Simulation summary

Task: estimate the DFT-r2SCAN result for trigonal O1 Sc6 Sn2 (P-3m1) (remark: the magnetic order is undecided).
Answer: magnetization M 0.54 μ_B/atom

Q: What does DFT-r2SCAN give for triclinic Al1 As1 Ga2 Te3 (P1)?
A: The magnetization M is 0.00 μ_B/atom.